When the first intermediate in the aqueous oxidation of the Si-P bond of Si(OH)3-PH2 (a cluster model of phosphorus-doped silicon) by peracetic acid (3 further explicit waters, etchant at 1 mol/L, multistep oxidation; at this point: with the bond whole after the oxidant has split) is calculated with ωB97M-V/SMD//B3LYP-D4, the Wiberg index of the scissile Si–P bond to the leaving group is 0.73, the net atomic charge of the silicon centre from intrinsic atomic orbitals is 1.67 e and the partial charge on the leaving phosphorus from intrinsic atomic orbital analysis is 0.94 e.